{"formula": "interstitial Cl near the interface of amorphous HfO2 on amorphous InGaZn4O7", "case": "3.2 Å into the amorphous InGaZn4O7 from interface 2, bonded to 3 Hf + 1 In + 1 Zn at charge +3, bonded to 2 Zn at charge -1", "xc": "HSE06", "remark": "one site in one model; the glass itself may hold the carrier; not converged with the cell's size; this method missed its lab check; includes rebonding", "mass-weighted displacement ΔQ between the charge states (+1/-1) [amu^½ Å]": 17.0}
{"formula": "beta-Ga2O3", "sg": "C2/m", "case": "vacancy of Ga next to interstitial H, on the Ga site with 4 O neighbours at a mean 1.84 Å, net spin 1 μB at charge -1 and 0 μB at charge -2, in a metastable form at charge -1", "xc": "HISS", "mass-weighted displacement ΔQ between the charge states (-1/-2) [amu^½ Å]": 2.66, "largest displacement of an atom between the charge states (-1/-2) [Å]": 0.15}
{"formula": "4H-SiC", "sg": "P6_3mc, hexagonal", "case": "vanadium atom occupying a Si lattice site complexed with a C-site vacancy, C_h plus Si_h, net spin 0 μB at charge -1, 1 μB at charge -2, metastable at charge -2", "xc": "HISS", "mass-weighted displacement ΔQ between the charge states (-1/-2) [amu^½ Å]": 0.95, "largest displacement of an atom between the charge states (-1/-2) [Å]": 0.10}
{"formula": "alpha-GaN", "case": "Li atom occupying a Ga lattice site complexed with a Mg atom occupying a Ga lattice site (Li_Ga–Mg_Ga), total magnetic moment 2 μB for q = -1 and 1 μB for q = -2", "xc": "r2SCAN", "remark": "the pair isn't bound at some charges", "mass-weighted displacement ΔQ between the charge states (-1/-2) [amu^½ Å]": 0.75, "largest displacement of an atom between the charge states (-1/-2) [Å]": 0.07}
{"formula": "w-AlN", "case": "Ag atom occupying an Al lattice site (Ag_Al), total magnetic moment 1 μB for q = -1 and 0 μB for q = -2", "xc": "DD-r2SCAN", "mass-weighted displacement ΔQ between the charge states (-1/-2) [amu^½ Å]": 1.84, "largest displacement of an atom between the charge states (-1/-2) [Å]": 0.22}
{"formula": "α-Al2O3", "sg": "R-3c, rhombohedral", "case": "Si atom occupying an Al lattice site complexed with H in an interstitial position (Si_Al–H_i), μ_tot(q = +1) = 1 μB, μ_tot(q = 0) = 0 μB, q = 0 in a metastable atomic configuration", "xc": "HISS", "remark": "one charge is never the lowest (negative U)", "mass-weighted displacement ΔQ between the charge states (+1/0) [amu^½ Å]": 2.64, "largest displacement of an atom between the charge states (+1/0) [Å]": 0.30}
{"formula": "hexagonal La2O3", "sg": "P-3m1, trigonal", "case": "Ni atom occupying a La lattice site (Ni_La), total magnetic moment 1 μB for q = -2 and 0 μB for q = -3", "xc": "HISS", "remark": "it has rearranged away from the named sites; a lower electronic state was found", "mass-weighted displacement ΔQ between the charge states (-2/-3) [amu^½ Å]": 5.35, "largest displacement of an atom between the charge states (-2/-3) [Å]": 0.53}
{"formula": "monoclinic InGaZnO4", "sg": "P2/m, monoclinic", "case": "Mg atom occupying a Zn lattice site complexed with F in an interstitial position (Mg_Zn–F_i), cation-ordered cell, M = 2 μB at charge +1, M = 1 μB at charge 0, metastable structure in charge state 0", "xc": "HISS", "remark": "the same atoms are lower as another defect; the spin is unsure", "mass-weighted displacement ΔQ between the charge states (+1/0) [amu^½ Å]": 4.26, "largest displacement of an atom between the charge states (+1/0) [Å]": 0.44}
{"formula": "BN", "sg": "F-43m", "case": "Cr on B's site, net spin 3 μB at charge 0 and 4 μB at charge -1", "xc": "DD-r2SCAN", "mass-weighted displacement ΔQ between the charge states (0/-1) [amu^½ Å]": 0.96, "largest displacement of an atom between the charge states (0/-1) [Å]": 0.11}
{"formula": "interstitial O near the interface of amorphous Al2O3 on β-Ga2O3(-201)", "case": "3.1 Å into the amorphous Al2O3 from interface 1, bonded to 2 Al + 1 O at charge +2, bonded to 3 Al at charge -2", "xc": "HSE06", "remark": "one site in one model; its depth differs with its charge; this method missed its lab check; includes rebonding", "mass-weighted displacement ΔQ between the charge states (+2/+1) [amu^½ Å]": 8.7}
{"formula": "zircon-type HfSiO4", "case": "N atom occupying an O lattice site (N_O), μ_tot(q = +5) = 0 μB, μ_tot(q = +4) = 1 μB, q = +4 in a metastable atomic configuration", "xc": "r2SCAN", "remark": "it has rearranged away from the named sites; the same atoms are lower as another defect; an unsure charge correction", "mass-weighted displacement ΔQ between the charge states (+5/+4) [amu^½ Å]": 10.28, "largest displacement of an atom between the charge states (+5/+4) [Å]": 1.31}
{"formula": "zircon-type ZrSiO4", "case": "N atom occupying an O lattice site (N_O), total magnetic moment 0 μB for q = +1 and 1 μB for q = 0", "xc": "HSE06", "remark": "one charge is never the lowest (negative U); the same atoms are lower as another defect", "mass-weighted displacement ΔQ between the charge states (+1/0) [amu^½ Å]": 5.51, "largest displacement of an atom between the charge states (+1/0) [Å]": 0.89}
{"formula": "diamond cubic Si", "sg": "Fd-3m", "case": "B on Si's site next to interstitial C, net spin 0 μB at charge +1 and 1 μB at charge 0", "xc": "DD-r2SCAN", "mass-weighted displacement ΔQ between the charge states (+1/0) [amu^½ Å]": 5.87, "largest displacement of an atom between the charge states (+1/0) [Å]": 0.71}
{"formula": "monoclinic ZrO2", "sg": "P21/c", "case": "Cl on O's site, on the O site with 3 Zr neighbours at a mean 2.09 Å, net spin 0 μB at charge +3 and 1 μB at charge +2, in a metastable form at charge +2", "xc": "HISS", "remark": "it has rearranged away from the named sites; the same atoms are lower as another defect; one charge is never the lowest (negative U)", "mass-weighted displacement ΔQ between the charge states (+3/+2) [amu^½ Å]": 5.71, "largest displacement of an atom between the charge states (+3/+2) [Å]": 0.78}
{"formula": "2H-WS2", "sg": "P63/mmc", "case": "vacancy of W, net spin 0 μB at charge 0 and 1 μB at charge -1", "xc": "HSE06", "mass-weighted displacement ΔQ between the charge states (0/-1) [amu^½ Å]": 1.67, "largest displacement of an atom between the charge states (0/-1) [Å]": 0.07}
{"formula": "ordered Hf0.5Zr0.5O2", "sg": "Pc, monoclinic", "case": "Ag atom occupying a Hf lattice site (Ag_Hf), total magnetic moment 0 μB for q = -1 and 1 μB for q = -2", "xc": "r2SCAN", "mass-weighted displacement ΔQ between the charge states (-1/-2) [amu^½ Å]": 1.79, "largest displacement of an atom between the charge states (-1/-2) [Å]": 0.14}
{"formula": "Al substituting for Zr near the a-ZrO2/a-Al2O3 interface", "case": "6-coordinated site (all O) in amorphous ZrO2, 4.7 Å away from interface 1", "xc": "HSE06", "remark": "one site in one model; a metastable level; involves a charge at which the stack's own anions bond to each other; not converged with the cell's size; this method missed its lab check; includes rebonding", "mass-weighted displacement ΔQ between the charge states (+1/0) [amu^½ Å]": 11.1}
{"formula": "As substituting for In near the interface of HfO2 with In-terminated InAs(001)", "case": "in InAs, 0.9 Å from HfO2/InAs interface 2, lower cation-terminated InAs(001) face, site coordinated by 2 As and 2 O", "xc": "HSE06", "remark": "one site in one model; one charge is only metastable; this method missed its lab check; includes rebonding", "mass-weighted displacement ΔQ between the charge states (+2/0) [amu^½ Å]": 15.7}
{"formula": "diamond (C)", "case": "Mg-vacancy complex (Mg_C–V_C), total magnetic moment 3 μB for q = -1 and 2 μB for q = -2", "xc": "DD-r2SCAN", "remark": "the spin is unsure", "mass-weighted displacement ΔQ between the charge states (-1/-2) [amu^½ Å]": 0.41, "largest displacement of an atom between the charge states (-1/-2) [Å]": 0.04}
{"formula": "near-interface Si vacancy in Al2O3/Si(001)", "case": "1.8 Å into the Si from interface 2, the lower (001) face of Si against Al2O3, at a site bonded to 4 Si", "xc": "HSE06", "remark": "one site in one model; one charge is only metastable; the defect moves or rebonds away from this site; includes a wider rearrangement of the stack; not converged with the cell's size; this method missed its lab check; includes rebonding", "mass-weighted displacement ΔQ between the charge states (+2/0) [amu^½ Å]": 17.0}
{"formula": "single indium vacancy near the interface of fully strained In0.5Ga0.5As on (001)-oriented InP", "case": "8.1 Å into the In0.5Ga0.5As from interface 1, site bonded to 4 As", "xc": "HSE06", "remark": "one site in one model; the defect moves or rebonds away from this site; not converged with the cell's size; this method missed its lab check; includes rebonding", "mass-weighted displacement ΔQ between the charge states (+1/-2) [amu^½ Å]": 22.7}
{"formula": "an O vacancy near the interface of SiO2 on Ge(001)", "case": "2.8 Å into the amorphous SiO2 from interface 2, at a site bonded to 2 Si", "xc": "HSE06", "remark": "one site in one model; one charge is only metastable; not converged with the cell's size; this method missed its lab check; includes rebonding", "mass-weighted displacement ΔQ between the charge states (+2/0) [amu^½ Å]": 15.6}
{"formula": "rutile SnO2", "sg": "P42/mnm", "case": "P on O's site, net spin 0 μB at charge +7 and 1 μB at charge +6, in a metastable form at charge +6", "xc": "HISS", "remark": "it has rearranged away from the named sites; one charge is never the lowest (negative U); an unsure charge correction", "mass-weighted displacement ΔQ between the charge states (+7/+6) [amu^½ Å]": 3.47, "largest displacement of an atom between the charge states (+7/+6) [Å]": 0.22}
{"formula": "beta-Si3N4", "sg": "P6_3/m, hexagonal", "case": "P atom occupying a Si lattice site complexed with O in an interstitial position (P_Si–O_i), μ_tot(q = +1) = 0 μB, μ_tot(q = 0) = 1 μB, q = +1 in a metastable atomic configuration", "xc": "r2SCAN", "remark": "it has rearranged away from the named sites; the pair isn't bound at some charges; one charge would lose its carrier to a band", "mass-weighted displacement ΔQ between the charge states (+1/0) [amu^½ Å]": 3.88, "largest displacement of an atom between the charge states (+1/0) [Å]": 0.72}
{"formula": "H interstitial near the o-Hf0.5Zr0.5O2(100)/a-SiO2 interface", "case": "z = 1.8 Å into a-SiO2 (z = 0 at interface 1), nearest bonded atoms 1 O at q = +1 and 1 Si at q = -1", "xc": "HSE06", "remark": "one site in one model; this method missed its lab check; includes rebonding", "mass-weighted displacement ΔQ between the charge states (+1/-1) [amu^½ Å]": 7.7}
{"formula": "ceria (CeO2)", "sg": "Fm-3m", "case": "Sc on Ce's site, net spin 1 μB at charge 0 and 0 μB at charge -1", "xc": "HSE06", "mass-weighted displacement ΔQ between the charge states (0/-1) [amu^½ Å]": 3.46, "largest displacement of an atom between the charge states (0/-1) [Å]": 0.26}
{"formula": "interstitial In near the interface of amorphous SiO2 on amorphous InGaZnO4 (model 2)", "case": "distance to interface 2 = 3.7 Å, in a-SiO2, CN(O) = 4 at q = +3, CN(O) = 1 at q = +1", "xc": "HSE06", "remark": "one site in one model; includes a wider rearrangement of the stack; not converged with the cell's size; an unsure charge correction; this method missed its lab check; includes rebonding", "mass-weighted displacement ΔQ between the charge states (+3/+1) [amu^½ Å]": 29.3}
{"formula": "Ge-I", "case": "substitutional C dopant complexed with a substitutional C dopant (C_Ge–C_Ge), μ_tot(q = -2) = 0 μB, μ_tot(q = -3) = 1 μB, q = -2 in a metastable atomic configuration", "xc": "HSE06", "remark": "the pair isn't bound at some charges", "mass-weighted displacement ΔQ between the charge states (-2/-3) [amu^½ Å]": 2.00, "largest displacement of an atom between the charge states (-2/-3) [Å]": 0.10}
{"formula": "cubic GaAs", "case": "Ir atom occupying a Ga lattice site (Ir_Ga), total magnetic moment 2 μB for q = 0 and 3 μB for q = -1", "xc": "HISS", "remark": "the spin is unsure", "mass-weighted displacement ΔQ between the charge states (0/-1) [amu^½ Å]": 2.40, "largest displacement of an atom between the charge states (0/-1) [Å]": 0.10}
{"formula": "cubic CdTe", "case": "Pb atom occupying a Cd lattice site (Pb_Cd), total magnetic moment 1 μB for q = +1 and 0 μB for q = 0", "xc": "DD-r2SCAN", "mass-weighted displacement ΔQ between the charge states (+1/0) [amu^½ Å]": 3.15, "largest displacement of an atom between the charge states (+1/0) [Å]": 0.10}
{"formula": "monoclinic HfO2", "sg": "P21/c", "case": "Sn on Hf's site next to interstitial H, net spin 0 μB at charge +1 and 1 μB at charge 0", "xc": "HISS", "remark": "one charge is never the lowest (negative U)", "mass-weighted displacement ΔQ between the charge states (+1/0) [amu^½ Å]": 2.21, "largest displacement of an atom between the charge states (+1/0) [Å]": 0.19}
{"formula": "O_i near the SiO2/4H-SiC(11-20) interface", "case": "1.4 Å into the 4H-SiC from interface 1, bonded to 2 Si at charge +2, bonded to 3 Si at charge -2", "xc": "HSE06", "remark": "one site in one model; one charge is only metastable; includes a wider rearrangement of the stack; its rebonding leaves an atom further out short of a bond; the defect moves or rebonds away from this site; this method missed its lab check", "mass-weighted displacement ΔQ between the charge states (+2/+1) [amu^½ Å]": 1.5}